First-principles data

Crystal & Symmetry & System & Theory & Mean distance to the nearest neighbour [Å] & Distance between the film's outermost nuclei [Å] & Shortest distance between two atoms [Å] \\
\hline
PtNiGeSi(010) surface & P2_1/m, monoclinic & 5.4 Å thick layer & PBE & 2.325 & 3.705 & 2.235 \\